IrAu2Zn5 [I4/mmm, No. 139], (100) face, 4.0 Å film by r²SCAN+SOC (remark: doubtful: it includes the strain energy of another functional's geometry) → surface energy 1.03 J/m2
Mg4La2RhAg [Amm2, No. 38], Y dopant on a La site (13-fold site), 1 in 8 by r²SCAN → substitution energy 0.09 eV
Ba3Ga2Ge2 [Immm, No. 71], (010) face, 12.4 Å film by PBEsol → work function 3.18 eV
Y2O2BrI [P4mm, No. 99], two-dimensional crystal, 1 layer by HSE06+D3 → cleavage energy 0.19 J/m2